DFT results

We ran DFT-HSE06 on a Sn-for-Hf substitution paired with a Lu-for-Hf substitution in monoclinic hafnium oxide (charge +1, spin 1, about C1 symmetry, nucleus: O with 3 Hf at 2.03 to 2.16 Å, 2.79 Å from the atom with the most spin) and found that its isotropic part of the ¹⁷O hyperfine tensor is -3.70 MHz, its A$_{dip}$(¹⁷O) (A∥ = A$_{iso}$ + 2A_dip) is -4.25 MHz, its eQV_zz/h at the ¹⁷O nucleus is -1.21 MHz, its asymmetry parameter η is 0.55, its N↑ − N↓ in the atom's Voronoi cell is 0.048 electrons and its PAW-sphere s spin population of the atom is 0.001 electrons.
When SiO2 [P41212] (α-cristobalite structure, in shear on (011) along [100], other stresses relaxed) is calculated with DFT-r2SCAN, the volumetric strain at a shear strain of 42% is -14.4 %, the volumetric strain at a shear strain of 45.5% is -15.3 % and the volumetric strain at a shear strain of 47.2% is -15.4 %.